crystal	space group	case	method	remark	result
α-cristobalite SiO<sub>2</sub>(101) slab with single (Q3) silanols at a coverage of 4.9 nm⁻²	-	Cl atom (in Cl3H2MoO2; bonded to Mo; one of 3 alike) of the adsorbed product of the step O-MoOCl3* + H2O → O-MoCl3(OH)2* (earlier: MoOCl4 binds at O-H and loses Cl as HCl), coverage 0.61 per nm²	r2SCAN ΔSCF on r2SCAN+rVV10 geometries	its lab check passed, but had no case like this; the product may have lower forms	Cl 2p3/2 XPS peak position on a binding-energy scale zeroed at the adsorbate-free surface's vacuum level and calibrated with one measured line 204.74 eV
one Ne atom on free-standing graphene with a 21.8° tilt boundary of pentagons and heptagons	-	in its physisorption well	r2SCAN+rVV10	-	distance along the surface normal from the sheet mid-plane 2.91 Å; off-center distance from the middle of the defect, parallel to the surface 0.15 Å; Bader charge on Ne -0.01 e; shortest distance between the guest Ne and the C atoms of the sheet 3.24 Å; largest atomic shift in the 2D host lattice 0.03 Å; net spin magnetisation 0.00 μ_B
rutile titanium dioxide	-	F on the O site, charge 0, spin 1/2, about Cs symmetry, nucleus: O with 3 Ti at 1.90 to 2.04 Å, 2.04 Å from the atom with the most spin	r2SCAN on HSE06 geometries	in a test radical the isotropic part was over 25% off the all-electron value	isotropic ¹⁷O hyperfine constant A<sub>iso</sub> 1.09 MHz; anisotropic ¹⁷O hyperfine coupling constant b (A∥ = a + 2b) -1.04 MHz
Si<sub>44</sub>N<sub>62</sub>H<sub>26</sub> supercell representing amorphous SiN:H with 20 at% H	-	reaction Si-N + HF → Si-F + H-N of one molecule with one Si-N bond, at one 1.8 Å bond picked as typical, with the attacked Si bonded to 4 N, and the leaving N to 3 Si at angles of 113° and 140° to the bond	PBE0-D3(BJ) on r2SCAN+rVV10 geometries	barely checked against measurements; the glass is a bond-switching model; probably about 0.2 eV too low, to judge by coupled cluster on molecules; the attacked bond doesn't fully break; a higher saddle may lie on the way	energy of the transition state with respect to the separated reactants (free molecule and glass) 1.10 eV; activation energy relative to the molecule's lowest-energy state next to the bond 1.29 eV
Ge(100)-(2×1), with one H on each dimer atom	-	ordered monolayer of the alkene C4H8 (Ge-H* + R-CH=CH2 → Ge-CH2CH2R*, R = ethyl), 3.13 molecules per nm², 1 per cell	rev-vdW-DF2	not checked against measurements	reaction energy per molecule relative to the uncoated surface and gas-phase molecules (negative = favorable) -1.47 eV; area-normalised energy of reaction between the uncoated substrate and the vapour (negative when exothermic) -4.6 eV/nm²
4H-silicon carbide	P6<sub>3</sub>mc, no. 186	interstitial F atom paired with O on the C site, 4H polytype, charge 0, spin 1/2, on the quasi-cubic site of C, about Cs symmetry, nucleus: O with 2 Si at 1.63 Å, part of the defect, 2.94 Å from the atom with the most spin	DD-PBE0 on HSE06 geometries	-	isotropic ¹⁷O hyperfine constant A<sub>iso</sub> -30.8 MHz; anisotropic ¹⁷O hyperfine coupling constant b (A∥ = a + 2b) -0.43 MHz; ¹⁷O quadrupolar coupling constant C<sub>Q</sub> -5.85 MHz; ∫(ρ↑ − ρ↓) dV over the atom's Voronoi cell 0.011 electrons
TiO<sub>2</sub> (anatase, 16 f.u.) with 2 of the Ti sites occupied by Dy and 1 of the O sites vacant	-	lowest arrangement found, stress-free, space group P1	r2SCAN+rVV10	not checked against measurements; the anatase cell is probably only metastable	⟨Ti–X⟩ bond length 1.934 Å; effective coordination number (ECN) of titanium 5.6; ⟨Dy–X⟩ bond length 2.207 Å; effective coordination number (ECN) of dysprosium 5.7
single interstitial Ta atom in a-TaC	-	relaxed from the largest voids, mean over sites	PBEsol on r2SCAN geometries	the same calculation in r2SCAN missed its lab check; a learned potential made the glass; the glass settled further at some sites; some hops don't start from their lowest state; single hops understate the barrier to diffusion	min E<sub>m</sub> (single hop) 1.79 eV; E<sub>sol</sub> at the saddle point of the easiest hop, referenced to bulk Ta 0.42 eV
reaction MoH2Cp2* → MoH2(cyclo[CCHCHCHCH])(Cp)* + H* on Mo/N-terminated β-Mo2N(001)	-	-	harmonic transition-state theory on RPBE//rev-vdW-DF2	it probably has a faster way to split	log10 k<sub>f</sub>(200 °C) in s⁻¹ 7.0; log10 k<sub>f</sub>(300 °C) in s⁻¹ 7.9; log10 k<sub>f</sub>(400 °C) in s⁻¹ 8.6; log10 of the backward rate constant in site⁻¹ s⁻¹ at 300 °C and unit coverages 4.8; log10 of the reactive uptake coefficient per gas-surface collision at T = 300 °C 0.0
the gas-phase reaction Hf(MeCp)2(CH3)2 + Si(OH)2(OSiH3)2 → Hf(OSi(OH)(OSiH3)2)(MeCp)(CH3)2 + MeCpH	-	second reactant: a molecular model of a geminal silanol; surface modeled: silica; MeCpH: 1-methylcyclopentadiene	ωB97X-D3(BJ)	-	molar activation entropy from infinitely separated reactants along the singlet reaction path at 1 bar and 298 K -205.4 J/(mol K); ZPE contribution to ΔH‡ relative to the separated reactants on the singlet surface -11.3 kJ/mol
o-hafnium oxide	Pca2<sub>1</sub>, no. 29	B on the Hf site	DFT-HSE06	the carriers may be the host's own; a charge may not be stable; not checked against measurements	upper limit of the stable charge-state range 3 e
underdense amorphous InGaZnO<sub>4</sub> of density 5.24 g/cm³	-	Ga atom (bonded to 4 O; 3.73 Å from the defect) at interstitial H (charge +1; as a hydroxyl; nearest metals Ga at 2.4 Å, Zn at 2.5 Å, Ga at 2.7 Å, Ga at 3.4 Å and Zn at 3.5 Å)	DFT-r2SCAN	such values missed their lab check; a learned potential made the glass	⁷¹Ga QCC (C_Q) 7.1 MHz; electric field gradient asymmetry parameter 0.46
polar orthorhombic (Pca21) Hf0.5Zr0.5O2 with La on 6.25% of the cation sites and Ta on 6.25% of the cation sites	-	(001) film at 0% biaxial strain, one quasi-random Hf14Zr14La2Ta2O64 cell, single domain, axis 1 the long one and 3 along the polarization as counted from fluorite	r2SCAN+rVV10	-	clamped-ion contribution to the piezoelectric constant e33 0.64 C/m2; internal-strain term of e33 -2.33 C/m2; clamped-ion elastic stiffness C33 432 GPa
gaseous Zr(NEt2)2	-	name: bis(diethylamido)zirconium	PBE0-D3(BJ)//ωB97X-D3(BJ)	a ground state's spin is unsure	singlet–triplet splitting ΔE<sub>ST</sub> (triplet minus singlet, no ZPE) -0.01 eV
gaseous B(iPr)Cl2	-	name: dichloro(isopropyl)borane	ωB97M-V//ωB97X-D3(BJ)	-	energy of the optimised cation relative to the vertically ionised molecule -0.86 eV
clean Ru(0001)	-	C atom (bonded to H, N and 2 C; C-N 1.48 Å, C-C 1.52 to 1.53 Å) of intact adsorbed SiH3(NiPr2), coverage 0.99 per nm²	r2SCAN ΔSCF on r2SCAN+rVV10 geometries	its lab check passed, but had no case like this; at best metastable, as a reacted form is lower	C 1s core-level binding energy (CLBE, Fermi-level reference, aligned to one measured peak) 285.40 eV
gas-phase dissociative ionization e⁻ + InMe2(CH2tBu) → InMe(CH2tBu) + CH3⁺ + 2 e⁻	-	-	B2GP-PLYP-D3(BJ)//ωB97X-D3(BJ)	not checked against measurements	0 K thermochemical threshold energy 12.41 eV
gas-phase abstraction reaction of IrCl3 with SiH3 to give IrCl2 and SiH3Cl	-	-	transition-state theory with Eckart tunneling on PBE0-D3(BJ)//ωB97X-D3(BJ)	not checked against measurements; in ωB97M-V at 300 °C it's limited by collisions, so only an upper bound; overstated, as the saddle lies below the reactants; strong spin-orbit coupling is left out	log10 of the high-pressure-limit rate constant (cm³ molecule⁻¹ s⁻¹) at 100 °C -9.4; log10 of the high-pressure-limit rate constant (cm³ molecule⁻¹ s⁻¹) at 200 °C -9.3; log10 of the high-pressure-limit rate constant (cm³ molecule⁻¹ s⁻¹) at 300 °C -9.3; log10 of the high-pressure-limit rate constant (cm³ molecule⁻¹ s⁻¹) at 400 °C -9.3
Si(111)-H surface (one H on each top Si atom) at an adsorbed HF coverage of 2.6 per nm²	-	1.15 nm² cell	HSE06//r2SCAN+rVV10	a rebuilt layer, which a real surface needn't reach; r2SCAN+rVV10 missed its lab check on level shifts	vacuum-level shift ΔE<sub>vac</sub> from the unmodified surface, with the slab-interior potential as reference 0.55 eV
CoCp2 adsorbed on bare rutile SnO2(110)	-	coverage 0.78 per nm², intact	r2SCAN+rVV10	not checked against measurements; a self-trapped state could be lower; the gap nearly closes, so it's sensitive to the cell and method; depends on the slab's thickness	E<sub>ad</sub> (negative values indicate attraction to the surface) -2.34 eV
Ga<sub>2</sub>O<sub>3</sub> in the amorphous state	-	O atom (neighbours Ga at 1.86 Å (which has 4 O), Ga at 1.88 Å (4 O), Ga at 1.94 Å (6 O)), defect-free, quenched sample 2, 1 eV broadening, energy scale calibrated to ZnO's measured peak	LAK with a full core hole on r2SCAN geometries	such values missed their lab check; a learned potential made the glass	oxygen K-edge XAS onset (0.25 Mb cross-section threshold) 533.04 eV; spectral centroid E<sub>c</sub> of the oxygen K-edge absorption in the range 528 to 548 eV 538.86 eV; oxygen K-edge absorption peak energy (1st of 4 peaks) 535.6 eV; hν at the 2nd of 4 O K-edge absorption maxima 538.5 eV; energy of the 3rd of 4 absorption maxima at the oxygen K edge 545.3 eV; oxygen K-edge absorption peak energy (4th of 4 peaks) 547.1 eV
gas-phase reaction SiI3N(C(CH3)(NCH3))(CH3) → CH3NC(CH3)NCH2 + SiHI3	-	-	ωB97M(2)//PBE0-D3(BJ)	the same calculation in ωB97M-V missed its lab check on main-group barriers	activation enthalpy at 298 K (one step) 242.8 kJ/mol
zinc blende indium phosphide	F-43m, no. 216	interstitial Cu atom, in the lowest form on its migration path	DD-r2SCAN	the same calculation in r2SCAN missed its lab check	trace of the relaxation volume tensor for q = +1, E<sub>F</sub> at the VBM 8.6 Å^3; charge-state +1 relaxation volume, Fermi level pinned to the conduction band edge 22.6 Å^3
process BHF(g) + e⁻ → BF(g) + H⁺(g) + 2e⁻	-	-	CCSD(T)//ωB97X-D3(BJ)	not checked against measurements	0 K thermochemical threshold energy 15.55 eV